DFT results

| crystal | symmetry | system | method | remark | result |
|---|---|---|---|---|---|
| CaRhBi2 | P4/nmm, tetragonal | - | rev-vdW-DF2 | - | density of states N(E) averaged over approximately EF ± 0.2 eV 0.708 states/eV per atom |
| CaNi2SiAs | I4mm, tetragonal | (100) surface, d_slab = 4.0 Å | r²SCAN-L | - | density of states N(E) averaged over approximately EF ± 0.2 eV 0.713 states/eV per atom |
| VP4 | C2/m, monoclinic | - | r²SCAN-L | - | density of states N(E) averaged over approximately EF ± 0.2 eV 0.421 states/eV per atom |
| Ti3Se4 | C2/m | (010) surface, 8.7 Å film | optB88-vdW | - | density of states N(E) averaged over approximately EF ± 0.2 eV 0.880 states/eV per atom |
| CaCu2Si | P63/mmc | - | HSE06 | - | density of states N(E) averaged over approximately EF ± 0.2 eV 0.272 states/eV per atom |
| PuAl4 | Imma, orthorhombic | (100) surface, d_slab = 4.4 Å | r²SCAN | not the ground state | density of states N(E) averaged over approximately EF ± 0.2 eV 0.805 states/eV per atom; spin polarisation of the electronic states near the Fermi level 33.44 %; maximum site-projected spin moment 5.416 μ_B |
| TiNiGe2 | P4/nmm, tetragonal | - | r²SCAN | - | density of states N(E) averaged over approximately EF ± 0.2 eV 0.708 states/eV per atom |
| HfMoN2 | P-6m2, hexagonal | - | PBEsol | - | density of states N(E) averaged over approximately EF ± 0.2 eV 0.288 states/eV per atom; Fermi-surface average of vF 2.273 10⁵ m/s; modulus of rigidity (Hill average) 195.6 GPa; VRH Young's modulus 485.6 GPa; second-order elastic constant C11 549.2 GPa; second-order elastic constant C12 180.5 GPa |